Task: estimate the optPBE-vdW result for Al$_4$Mn$_4$Si$_3$Ge in I4mm (remark: doubtful: it includes the strain energy of another functional's geometry).
Answer: E$_{mix}$ (ref. MnAlGe and MnAlSi, both P4/nmm) 2.352 meV/atom